DFT results

[PBE] rhombohedral Nb5C2N3 [R-3m, #166]: volume = 11.0 Å³ per atom
[rev-vdW-DF2] cubic LuYAl2O6 [Fm-3m, #225], at 8 gigapascals: volume = 9.6 Å³ per atom
[PBE] MgCoAu [Amm2], at 5 GPa: volume = 15.0 Å³ per atom
[MACE-MPA-0 (machine-learned potential)] AgNi2In [F-43m]: volume = 15.0 Å³ per atom
[PET-MAD-S 1.6+D3(BJ) (machine-learned potential)] trigonal ordered InSe0.75S0.25 [P3m1, #156]: volume = 28.5 Å³ per atom
[rev-vdW-DF2] trigonal VWSSe3 [P3m1, #156]: volume = 19.6 Å³ per atom
[SevenNet-0 (machine-learned potential)] monoclinic SnGe3Si2N8 [Pm, #6], +1.6% uniaxial strain parallel to [010]: volume = 12.8 Å³ per atom
[PET-MAD-S 1.6 (machine-learned potential)] hexagonal Cu7Al2Ga2 [P-6m2, #187], +3% uniaxial strain parallel to [1-100]: volume = 13.2 Å³ per atom
[PBEsol] hexagonal Zn3PbTe4 [P63mc, #186]: volume = 31.8 Å³ per atom
[PBEsol] orthorhombic Mo2PtNi [Pmmm, #47]: volume = 13.9 Å³ per atom
[r²SCAN] Zn3SSe2 [Immm]: volume = 18.0 Å³ per atom
[SevenNet-l3i5 (machine-learned potential)] orthorhombic MoVN2 [Pmm2, #25]: volume = 9.5 Å³ per atom